DFT results

Compound; Space group; Method; Hill shear modulus [GPa]; E_Hill [GPa]; VRH Poisson's ratio; v_L (polycrystal) [km/s]; Speed of sound (shear waves, polycrystal) [km/s]; Elastic-constant Debye temperature T_D [K]
ordered HgSe₀.₂Te₀.₈; #8; Stillinger-Weber (force field); 15.09; 40.61; 0.346; 2.808; 1.362; 142.8